Relaxed structures from a DFT study of the recoil ejection of Ga(OH) from the surface of GaN(10-10), with one OH on each top Ga and one H on each top N

They can include metastable forms, forms that only their symmetry keeps from distorting, and reference structures, such as a clean host or a free molecule. Many lattices were held, and may come from another functional. Learned potentials proposed many of the starting structures, and made any amorphous part.

A slab (48 Ga, 24 H, 48 N and 12 O atoms), relaxed in r2SCAN with the first 66 atoms held:
132
Lattice="10.8451 0 0 -4.9375 9.0948 0 0 0 27.5" pbc="T T F"
H 3.904 1.334 2
H 6.695 2.85 2.001
H -1.358 4.366 2.001
H 1.434 5.881 2.001
H 4.227 7.397 2
H -3.826 8.913 2
O 1.875 0.175 2.474
O 4.667 1.692 2.474
O 7.458 3.207 2.474
O -0.595 4.723 2.474
O 2.197 6.238 2.474
O 4.99 7.754 2.474
H 8.355 1.286 3.27
H 0.302 2.801 3.27
H 3.094 4.317 3.27
H 5.886 5.833 3.27
H -2.167 7.349 3.27
H 0.626 8.865 3.27
Ga 1.416 0.73 4.147
Ga 4.208 2.245 4.147
Ga 7 3.761 4.147
Ga -1.053 5.277 4.147
Ga 1.739 6.793 4.147
Ga 4.531 8.308 4.147
N 8.535 0.926 4.213
N 0.482 2.442 4.213
N 3.274 3.957 4.213
N 6.067 5.473 4.213
N -1.986 6.989 4.213
N 0.806 8.505 4.213
Ga 6.812 0.773 5.089
N 3.098 0.956 5.089
Ga -1.241 2.288 5.089
N 5.89 2.471 5.09
Ga 1.551 3.804 5.089
N -2.163 3.987 5.09
Ga 4.343 5.32 5.089
N 0.629 5.503 5.089
Ga -3.71 6.836 5.089
N 3.421 7.019 5.089
Ga -0.918 8.352 5.089
N -4.632 8.535 5.089
Ga 0.002 0.001 6.917
N 7.124 0.199 6.915
Ga 2.794 1.516 6.917
N -0.929 1.715 6.915
Ga 5.586 3.032 6.918
N 1.863 3.231 6.915
Ga -2.467 4.548 6.918
N 4.656 4.747 6.915
Ga 0.325 6.064 6.917
N -3.397 6.262 6.915
Ga 3.117 7.58 6.917
N -0.605 7.778 6.915
Ga 5.424 0.001 7.837
N 1.701 0.199 7.839
Ga 8.216 1.518 7.838
N 4.494 1.715 7.839
Ga 0.163 3.033 7.837
N 7.285 3.231 7.84
Ga 2.955 4.549 7.837
N -0.767 4.746 7.839
Ga 5.747 6.064 7.838
N 2.025 6.262 7.839
Ga -2.306 7.58 7.837
N 4.817 7.778 7.839
Ga 1.4 0.753 9.682
N 8.521 0.954 9.677
Ga 4.192 2.269 9.682
N 0.468 2.47 9.677
Ga 6.984 3.785 9.683
N 3.26 3.986 9.677
Ga -1.068 5.301 9.682
N 6.052 5.502 9.678
Ga 1.724 6.817 9.682
N -2.001 7.017 9.677
Ga 4.516 8.332 9.682
N 0.791 8.533 9.677
Ga 6.822 0.753 10.609
N 3.099 0.954 10.613
Ga -1.231 2.269 10.609
N 5.891 2.47 10.614
Ga 1.561 3.784 10.609
N -2.162 3.986 10.613
Ga 4.353 5.3 10.61
N 0.63 5.502 10.613
Ga -3.7 6.816 10.609
N 3.422 7.018 10.613
Ga -0.907 8.332 10.609
N -4.631 8.534 10.613
Ga -0.007 0.018 12.443
N 7.121 0.201 12.445
Ga 2.785 1.534 12.442
N -0.932 1.717 12.444
Ga 5.577 3.05 12.443
N 1.86 3.233 12.444
Ga -2.476 4.566 12.443
N 4.652 4.748 12.446
Ga 0.317 6.081 12.443
N -3.4 6.265 12.444
Ga 3.108 7.597 12.443
N -0.608 7.78 12.444
N 1.716 0.176 13.326
N 4.508 1.691 13.326
N 7.3 3.207 13.327
N -0.753 4.723 13.326
N 2.04 6.238 13.327
N 4.832 7.754 13.326
Ga 8.225 1.491 13.389
Ga 0.172 3.007 13.389
Ga 2.964 4.522 13.39
Ga 5.757 6.039 13.39
Ga -2.296 7.555 13.389
Ga 0.496 9.07 13.39
H 1.505 0.535 14.267
H 4.297 2.05 14.268
H 7.09 3.567 14.268
H -0.963 5.082 14.268
H 1.829 6.598 14.268
H 4.621 8.114 14.268
O 8.456 0.799 15.068
O 0.403 2.315 15.067
O 3.191 3.828 15.068
O 5.992 5.349 15.068
O -2.067 6.862 15.067
O 0.726 8.378 15.068
H 9.179 1.244 15.538
H 1.127 2.759 15.537
H 3.91 4.273 15.543
H 6.718 5.793 15.534
H -1.344 7.306 15.539
H 1.448 8.823 15.539
